Calculated properties

formula & space group & theory & result \\
\hline
hexagonal Ta₂PtAl₃ & P6₃/mmc & revTPSS & mean density of states in a window of roughly ±0.4 eV centred on EF 0.379 states/eV per atom \\
Heusler NbCo₂Al & Fm3̄m & PBEsol+DMFT & largest paramagnetic-state d-shell local moment at long times 0.547 μ_B; largest instantaneous d-shell moment m_inst 1.706 μ_B \\